Within SevenNet-0 (machine-learned potential), TiTa5C3 (space group R3) is found to have an elastic constant C44 of 55.45 GPa, a polycrystalline Poisson's ratio ν (Hill average) of 0.355, a longitudinal sound velocity vl (polycrystalline) of 5.027 km/s, a speed of sound (shear waves, polycrystal) of 2.383 km/s and a Debye characteristic temperature from elastic data of 332.1 K.
Within PET-MAD-S 1.6 (machine-learned potential), trigonal Cd5 Hg1 S5 Se1 (space group P3m1) is found to have an elastic constant C44 of 12.61 GPa, a polycrystalline Poisson's ratio ν (Hill average) of 0.383, a longitudinal sound velocity vl (polycrystalline) of 3.827 km/s, a speed of sound (shear waves, polycrystal) of 1.664 km/s and a Debye characteristic temperature from elastic data of 188.8 K.
tetragonal Cu1 Nb2 Ru1 (space group P4/mmm) was studied in PET-OMat-S (machine-learned potential), where its elastic constant C44 equals 100.3 GPa, its polycrystalline Poisson's ratio ν (Hill average) equals 0.354, its longitudinal sound velocity vl (polycrystalline) equals 5.422 km/s, its speed of sound (shear waves, polycrystal) equals 2.578 km/s and its Debye characteristic temperature from elastic data equals 346.3 K.
Within PET-OMAD-S (machine-learned potential), rhombohedral Li1 Rh1 Se2 (space group R3̄m) is found to have an elastic constant C44 of 17.69 GPa, a polycrystalline Poisson's ratio ν (Hill average) of 0.324, a longitudinal sound velocity vl (polycrystalline) of 3.894 km/s, a speed of sound (shear waves, polycrystal) of 1.988 km/s and a Debye characteristic temperature from elastic data of 254.5 K.
rhombohedral Hf1 La1 Na1 O6 Sn1 (space group R3) was studied in SevenNet-l3i5 (machine-learned potential), where its elastic constant C44 equals 55.70 GPa, its frequency of the highest optical mode at Γ in the computed cell equals 756.0 1/cm, its excess enthalpy over a mechanical mixture of R3 NaLaSn₂O₆ and R3 NaLaHf₂O₆ equals -11.34 meV atom⁻¹, its polycrystalline Poisson's ratio ν (Hill average) equals 0.299, its longitudinal sound velocity vl (polycrystalline) equals 5.664 km/s and its speed of sound (shear waves, polycrystal) equals 3.032 km/s.
Within DFT-PBEsol, hexagonal Al1 In1 O2 (space group P6₃/mmc) is found to have an elastic constant C44 of 55.18 GPa, a polycrystalline Poisson's ratio ν (Hill average) of 0.252, a longitudinal sound velocity vl (polycrystalline) of 6.817 km/s, a speed of sound (shear waves, polycrystal) of 3.925 km/s and a Debye characteristic temperature from elastic data of 571.1 K.
cubic Co1 Sb1 Zn1 (space group F4̄3m) was studied in DFT-HSE06, where its elastic constant C44 equals 44.04 GPa, its polycrystalline Poisson's ratio ν (Hill average) equals 0.339, its longitudinal sound velocity vl (polycrystalline) equals 4.653 km/s, its speed of sound (shear waves, polycrystal) equals 2.296 km/s and its Debye characteristic temperature from elastic data equals 301.1 K.
Within DFT-r2SCAN, tetragonal Pd2 Pt1 Ti1 (space group P4/mmm) is found to have an elastic constant C44 of 126.8 GPa, a polycrystalline Poisson's ratio ν (Hill average) of 0.291, a longitudinal sound velocity vl (polycrystalline) of 5.335 km/s, a speed of sound (shear waves, polycrystal) of 2.896 km/s and a Debye characteristic temperature from elastic data of 391.0 K.